{"compound": "baddeleyite (zirconia)", "system": "Al_Zr center, charge 0, spin 1/2, about C1 symmetry, nucleus: Zr with 7 O at 2.05 to 2.32 Å, 2.32 Å from the atom with the most spin", "method": "r2SCAN on HSE06 geometries", "remark": "a lower, rearranged state exists; the isotropic part is numerically unsure by about 3 MHz; the isotropic part lacks core polarization; in a test radical the isotropic part was over 25% off the all-electron value", "⁹¹Zr Fermi contact term A_iso [MHz]": 8.41}